Calculated properties

Crystal	Symmetry	Functional	Remark	top zone-centre optical mode [cm⁻¹]
Ti$_6$BSn$_2$	P$\bar{6}$2m, #189	PET-OMat-S (machine-learned potential)	without LO-TO splitting	546